Simulation summary

Formula, Space group, Theory, Result
Pd5Te4, P21/c, "the learned potential PET-MAD, at its own relaxed structure and not DFT's", "volume in a learned potential, at its own relaxed structure 22.65 Å³ per atom; formation energy in a learned potential, at its own relaxed structures -0.271 eV per atom; energy above rivals in a learned potential, at its own relaxed structures 128 meV per atom"
WVScO7, Cm, "the learned potential PET-OMATPES, at its own relaxed structure and not DFT's", "volume in a learned potential, at its own relaxed structure 13.14 Å³ per atom; formation energy in a learned potential, at its own relaxed structures -2.592 eV per atom; energy above rivals in a learned potential, at its own relaxed structures 157 meV per atom"
Cu3BaPSe5, P1, "the learned potential PET-MAD, at its own relaxed structure and not DFT's", "volume in a learned potential, at its own relaxed structure 26.48 Å³ per atom; formation energy in a learned potential, at its own relaxed structures -0.575 eV per atom; energy above rivals in a learned potential, at its own relaxed structures 130 meV per atom"
SrSb, P63/mmc, "the learned potential PET-MAD, at its own relaxed structure and not DFT's", "volume in a learned potential, at its own relaxed structure 37.15 Å³ per atom; formation energy in a learned potential, at its own relaxed structures -1.165 eV per atom; energy above rivals in a learned potential, at its own relaxed structures -9 meV per atom"
Si4Se9, P1, "the learned potential PET-MAD, at its own relaxed structure and not DFT's", "volume in a learned potential, at its own relaxed structure 28.23 Å³ per atom; formation energy in a learned potential, at its own relaxed structures -0.408 eV per atom; energy above rivals in a learned potential, at its own relaxed structures 85 meV per atom"
CaCu4O3, P-4m2, "the learned potential PET-MAD, at its own relaxed structure and not DFT's", "volume in a learned potential, at its own relaxed structure 20.75 Å³ per atom; formation energy in a learned potential, at its own relaxed structures -0.769 eV per atom; energy above rivals in a learned potential, at its own relaxed structures 425 meV per atom"
ZrCuLaN2, P21/m, "the learned potential PET-MAD, at its own relaxed structure and not DFT's", "volume in a learned potential, at its own relaxed structure 14.24 Å³ per atom"
RuTi2Si, P4/mmm, "the learned potential PET-MAD, at its own relaxed structure and not DFT's", "volume in a learned potential, at its own relaxed structure 14.49 Å³ per atom; formation energy in a learned potential, at its own relaxed structures -0.601 eV per atom; energy above rivals in a learned potential, at its own relaxed structures 262 meV per atom"
GeWO5, P4/n, "the learned potential PET-MAD, at its own relaxed structure and not DFT's", "volume in a learned potential, at its own relaxed structure 12.19 Å³ per atom; formation energy in a learned potential, at its own relaxed structures -2.060 eV per atom; energy above rivals in a learned potential, at its own relaxed structures 39 meV per atom"
AlSrS2, P-1, "the learned potential PET-MAD, at its own relaxed structure and not DFT's", "volume in a learned potential, at its own relaxed structure 26.92 Å³ per atom; formation energy in a learned potential, at its own relaxed structures -1.675 eV per atom; energy above rivals in a learned potential, at its own relaxed structures 148 meV per atom"
NbAu3Ba2S6, R-3, "the learned potential PET-MAD, at its own relaxed structure and not DFT's", "volume in a learned potential, at its own relaxed structure 26.18 Å³ per atom; formation energy in a learned potential, at its own relaxed structures -1.137 eV per atom; energy above rivals in a learned potential, at its own relaxed structures 82 meV per atom"
Ru10Ti3B6, P-62m, "the learned potential PET-MAD, at its own relaxed structure and not DFT's", "volume in a learned potential, at its own relaxed structure 11.70 Å³ per atom; formation energy in a learned potential, at its own relaxed structures -0.416 eV per atom; energy above rivals in a learned potential, at its own relaxed structures 138 meV per atom"